First-principles data

We ran r2SCAN on a Zn atom (bonded to 4 O at 1.89 to 2.29 Å) in amorphous phase of In-Ga-Zn-O with 2:1:1 cation stoichiometry (pristine, quenched model 8) (remark: such values missed their lab check; a learned potential made the glass) and found that its nuclear quadrupole coupling constant C_Q of ⁶⁷Zn is -31.1 MHz and its asymmetry parameter η of the electric field gradient tensor is 0.84. When the O$_{N}$-Sc$_{Al}$ complex in w-AlN (charge 0, spin 1/2, about C1 symmetry, nucleus: N with 4 Al at 1.87 to 1.90 Å, 3.57 Å from the atom with the most spin) is calculated with DD-PBE0 on HSE06 geometries, the a$_{iso}$(¹⁴N) is 32.6 MHz, the ¹⁴N anisotropic hyperfine constant b (A∥ = a + 2b) is 2.25 MHz and the atomic spin population (Voronoi partitioning) is 0.060 electrons. We ran DD-PBE0 on HSE06 geometries on the Ga$_{In}$-Zn$_{In}$ complex in bixbyite In$_{2}$O$_{3}$ [Ia$\bar{3}$, cubic] (charge 0, spin 1/2, on the In site with 6 O at a mean 2.18 Å and the In site with 6 O at a mean 2.19 Å, about C1 symmetry, nucleus: In with 6 O at 2.13 to 2.21 Å, 2.21 Å from the atom with the most spin) (remark: a lower, rearranged state exists) and found that its NQCC of ¹¹⁵In is -140 MHz and its atomic spin population (Voronoi partitioning) is -0.008 electrons. When Co/Ir(111) (single adatom, B step, triangular microfacet) is calculated with transition-state theory on PBEsol with r2SCAN+rVV10's prefactor (remark: the same calculation in r2SCAN+rVV10 missed its lab check on barriers), the rate constant k(25 °C) per path for hops along the step's lower edge is 1500 s⁻¹, the rate constant k(100 °C) per path for hops along the step's lower edge is 100000 s⁻¹, the rate constant k(250 °C) per path for hops along the step's lower edge is 1.3e+07 s⁻¹ and the rate constant k(400 °C) per path for hops along the step's lower edge is 2e+08 s⁻¹.